Cu₂TiSnO₆ [Pmm2, #25] by rSCAN (remark: not the ground state) → computed band gap 0.71 eV
Ag2SbS3 [Imm2] by HSEsol (remark: doubtful: it relaxed to a cell whose proportions differ from the given one's by over 8%) → computed band gap 0.00 eV
In4BSb5 [Imm2], +1% biaxial strain in the (001) plane by LDA → computed band gap 0.00 eV
ZrSnO₄ [Cmmm, #65] by GW (G0W0@HSE06) → computed band gap 4.45 eV
Ca₂TeI₂ [R-3m, #166] by PBE0+SOC → computed band gap 3.83 eV
ordered AuAlSe₀.₅S₁.₅ [C2, #5] by optB88-vdW+U → computed band gap 1.48 eV
MoVS₄ [P-6m2, #187] by PBEsol+DMFT → computed band gap 0.00 eV
Mo₂WAl₉ [Fmmm, #69] by PBEsol+DMFT → computed band gap 0.00 eV
Hf₂Cu₃Ga [R-3m, #166] by HSE06 → computed band gap 0.00 eV
Cs₂SrCdBi₂ [P-4m2, #115] by r2SCAN → computed band gap 0.54 eV
rock salt strontium monoxide [Fm-3m, #225], +2.25% [001] uniaxial strain, lateral dimensions fixed by HSE06 → computed band gap 4.72 eV; vs measured: unstrained SrO (Fm-3m): band gap = 5.8 eV
Zn₂Cd₄SeTe₅ [P3m1, #156], +3% biaxial strain parallel to (0001) by WC → computed band gap 0.38 eV
trititanium tetranitride (Ti₃N₄) [C2/m, #12] by HSE06 → computed band gap 1.12 eV; vs measured: Ti3N4 (phase not stated): optical gap = 0.93 eV
BaPd2P4 [I4/mmm], on the lattice of BaNi2P4 by HSE06 → computed band gap 0.00 eV
ordered Mg₀.₂₅Zn₀.₇₅Se [R3m, #160] by M11-L → computed band gap 2.10 eV
ordered RhCd₀.₅Hg₁.₅ [Cmmm, #65], +3% uniaxial deformation along [010] by HISS+SOC → computed band gap 0.00 eV